Computed values

Formula & Symmetry & Method & Result \\
\hline
SbTe3 & Pmmm & r2SCAN+rVV10 & bare intraband plasma frequency ħω_p 8.10 eV; lowest bare plasma energy over all polarisations 6.58 eV; lowest plasmon energy ħω_pl 5.32 eV; −ε_1/ε_2 at 633 nm 2.7; solar absorptance of an opaque sample 11 %; luminous transmittance of a 10 nm thick film 22 % \\
Sr3ZnAl4O10 & Pca21 & DFT-r2SCAN & energy above the ground-state hull 0.0 meV atom⁻¹; cohesive energy of the solid 5.87 eV per atom; density 3.98 g/cm³ \\
La3Au4Zn7 & C2/m & DFT-r2SCAN & colour parameter L* 84; CIELAB a* -2; b* coordinate in CIELAB colour space 5; C*_ab 6 \\
MnPd2 & Pnma & DFT-r2SCAN & mean atoms-in-molecules (AIM) charge on Mn 0.91 e; mean atoms-in-molecules (AIM) charge on Pd -0.46 e \\